Calculated properties

We ran HISS on a S–vacancy defect pair (S$_{O}$–V$_{O}$) in monoclinic HfO$_{2}$ [P2$_{1}$/c] (on the O site with 3 Hf neighbours at a mean 2.08 Å and the O site with 3 Hf neighbours at a mean 2.08 Å, net spin 0 μB at charge +2 and 1 μB at charge +1, in a metastable form at charge +1) (remark: it has rearranged away from the named sites; from an extrapolated curve; such barriers missed their lab check, and real ones can be far lower) and found that its classical barrier for electron capture at charge state +2 (configuration-coordinate diagram) is 0.09 eV.
We ran hybrid DFT (HSE06) on a substitutional Ga impurity at the Zr site (Ga$_{Zr}$) in monoclinic ZrO$_{2}$ [P2$_{1}$/c] (net spin 2 μB at charge +1 and 1 μB at charge 0, in a metastable form at charge +1) (remark: the same atoms are lower as another defect; the host also self-traps holes; from an extrapolated curve; such barriers missed their lab check, and real ones can be far lower) and found that its classical hole capture barrier at charge 0 from the configuration coordinate diagram is 0.07 eV and its Marcus hole-capture barrier, q = 0 is 0.09 eV.
When a substitutional vanadium impurity at the Ti site in antiferrodistortive TiSrO$_{3}$ (net spin 1 μB at charge 0 and 2 μB at charge -1) is calculated with DD-r2SCAN (remark: depends on the cell's size; may include a distortion of the host itself; such barriers missed their lab check, and real ones can be far lower), the classical barrier for electron capture at charge state 0 (configuration-coordinate diagram) is 0.00 eV, the activation barrier for capture of an electron at charge 0, Marcus model is 0.00 eV, the classical hole capture barrier at charge -1 from the configuration coordinate diagram is 1.22 eV and the Marcus hole-capture barrier, q = -1 is 0.59 eV.
When a substitutional Au impurity at the Ga site (Au$_{Ga}$) in GaAs (net spin 3 μB at charge +1 and 2 μB at charge 0) is calculated with hybrid DFT (HSE06) (remark: the spin is unsure; one charge would lose its carrier to a band; such barriers missed their lab check, and real ones can be far lower), the classical hole capture barrier at charge 0 from the configuration coordinate diagram is 0.05 eV and the Marcus hole-capture barrier, q = 0 is 0.05 eV.
We ran DFT (r2SCAN) on Cl on C's site next to a vacancy of Si in 4H-SiC [P63mc] (on the hexagonal site of C and the quasi-cubic site of Si, net spin 1 μB at charge 0 and 0 μB at charge -1) (remark: from an extrapolated curve; such barriers missed their lab check, and real ones can be far lower) and found that its classical hole capture barrier at charge -1 from the configuration coordinate diagram is 2.32 eV.
When a substitutional As impurity at the O site (As$_{O}$) in bixbyite In$_{2}$O$_{3}$ [Ia$\bar{3}$] (net spin 1 μB at charge +4 and 0 μB at charge +3) is calculated with HISS (remark: it has rearranged away from the named sites; one charge is never the lowest (negative U); the host also self-traps holes; such barriers missed their lab check, and real ones can be far lower), the classical hole capture barrier at charge +3 from the configuration coordinate diagram is 0.23 eV and the Marcus hole-capture barrier, q = +3 is 0.15 eV.
When a Zn–O defect pair (Zn$_{Si}$–O$_{i}$) in Si (net spin 0 μB at charge 0 and 1 μB at charge -1, in a metastable form at charge 0) is calculated with hybrid DFT (HSE06) (remark: from an extrapolated curve; such barriers missed their lab check, and real ones can be far lower), the classical barrier for electron capture at charge state 0 (configuration-coordinate diagram) is 0.00 eV.
We ran HISS on a substitutional vanadium impurity at the Al site in AlN (net spin 0 μB at charge +2 and 1 μB at charge +1) (remark: such barriers missed their lab check, and real ones can be far lower) and found that its classical hole capture barrier at charge +1 from the configuration coordinate diagram is 0.07 eV and its Marcus hole-capture barrier, q = +1 is 0.07 eV.